Simulation summary

r2SCAN run on Mg2Cu3Ga in P63/mmc, Li substituting for Ga, 1 in 6 finished: electronic density of states near the Fermi level (within about 0.4 eV) = 0.282 states/eV per atom
PBEsol run on Co2NiAg in I4/mmm, tetragonal finished: electronic density of states near the Fermi level (within about 0.4 eV) = 1.284 states/eV per atom, near-EF spin polarization = -74.22 %, largest atomic spin magnetic moment = 1.745 μ_B
HSE06 run on Sc2CoAl8 in P4/mmm, tetragonal, substitutional Ti on the Sc site (Ti_Sc), site fraction 1/8 finished: electronic density of states near the Fermi level (within about 0.4 eV) = 0.260 states/eV per atom
r²SCAN+SOC run on Th2Al2C3 in Pnnm, Zr substituting for Th, 1 in 8 finished: electronic density of states near the Fermi level (within about 0.4 eV) = 0.126 states/eV per atom
r²SCAN+rVV10 run on Ti6CoSe2 in P31m, trigonal finished: electronic density of states near the Fermi level (within about 0.4 eV) = 0.709 states/eV per atom
PBEsol+D3(BJ) run on Al8Ge in I4/mmm, tetragonal, substitutional Ga on the Al site (Ga_Al) (next to 11 Al and 1 Ge), site fraction 1/24 finished: electronic density of states near the Fermi level (within about 0.4 eV) = 0.430 states/eV per atom
HSEsol run on PdCu6 in R-3m, rhombohedral, neutral Pd-on-Cu antisite defect (Pd_Cu) (site 3 of 3), calculated in a cell of 28 atoms finished: electronic density of states near the Fermi level (within about 0.4 eV) = 0.230 states/eV per atom
HSE12s run on B2 PdCu in Pm-3m, cubic, substitutional Zr on the Pd site (Zr_Pd), site fraction 1/16 finished: electronic density of states near the Fermi level (within about 0.4 eV) = 0.207 states/eV per atom
r²SCAN+SOC run on NbRhCo2 in P4/mmm, tetragonal, neutral Nb-on-Rh antisite defect (Nb_Rh), calculated in a cell of 32 atoms finished: electronic density of states near the Fermi level (within about 0.4 eV) = 0.801 states/eV per atom
vdW-DF3-opt1 run on AuCu3-type YTl3 finished: electronic density of states near the Fermi level (within about 0.4 eV) = 0.491 states/eV per atom
LDA run on BaIr2PdGa4 in R-3m, rhombohedral, neutral vacant Ga site (Va_Ga) (13-fold site), calculated in a cell of 32 atoms finished: electronic density of states near the Fermi level (within about 0.4 eV) = 0.448 states/eV per atom
HISS run on NbWS2Se2 in Cm, monoclinic, neutral vacant S site (Va_S) (site 4 of 4), calculated in a cell of 24 atoms finished: electronic density of states near the Fermi level (within about 0.4 eV) = 0.342 states/eV per atom
LDA run on Pt3Cu5 in Cmmm, Cd substituting for Cu (site 1 of 3), 1 in 20 finished: electronic density of states near the Fermi level (within about 0.4 eV) = 0.653 states/eV per atom
TM run on Sr3GaO in Pm-3m, cubic, neutral vacant Ga site (Va_Ga), calculated in a cell of 40 atoms finished: electronic density of states near the Fermi level (within about 0.4 eV) = 0.586 states/eV per atom
HSE06 run on Ca5GaGe2 in I4/mcm, tetragonal, substitutional In on the Ga site (In_Ga), site fraction 1/4 (remark: doubtful: the average over energy may be far from the value at the Fermi level itself, and can even change the other way) finished: electronic density of states near the Fermi level (within about 0.4 eV) = 0.487 states/eV per atom
LDA run on Ga2Al6N5P3 in Cm, monoclinic, substitutional Ge on the P site (Ge_P) (site 1 of 3), site fraction 1/9 finished: electronic density of states near the Fermi level (within about 0.4 eV) = 0.113 states/eV per atom
HSE06 run on RhPdNiAl in F-43m, Cu substituting for Ni, 1 in 8 (remark: doubtful: the run may have ended in a false, metastable or unconverged electronic or spin state) finished: electronic density of states near the Fermi level (within about 0.4 eV) = 0.296 states/eV per atom, near-EF spin polarization = -44.77 %, total magnetic moment per cell = 10.4 μ_B, largest atomic spin magnetic moment = 1.368 μ_B
HSE06 run on Hf4Ti4NiPd3 in Pm, monoclinic finished: electronic density of states near the Fermi level (within about 0.4 eV) = 0.575 states/eV per atom
r2SCAN run on Sr2Pd4Zn3Al in P-4m2, tetragonal, substitutional Tl on the Al site (Tl_Al), site fraction 1/4 finished: electronic density of states near the Fermi level (within about 0.4 eV) = 0.397 states/eV per atom
HSE06 run on Ba5InSi2 in Fmmm, orthorhombic finished: electronic density of states near the Fermi level (within about 0.4 eV) = 0.678 states/eV per atom
HSE06 run on NiTa2S6, 2D form (remark: doubtful) finished: electronic density of states near the Fermi level (within about 0.4 eV) = 0.061 states/eV per atom
HSEsol run on Pd6InSb in P-6m2 finished: electronic density of states near the Fermi level (within about 0.4 eV) = 0.290 states/eV per atom
r²SCAN+SOC run on La2NbIr4Ge3 in P-4m2, tetragonal, neutral vacant Ge site (Va_Ge) (4-fold site), calculated in a cell of 30 atoms finished: electronic density of states near the Fermi level (within about 0.4 eV) = 0.581 states/eV per atom
LDA run on body-centered cubic gold finished: electronic density of states near the Fermi level (within about 0.4 eV) = 0.280 states/eV per atom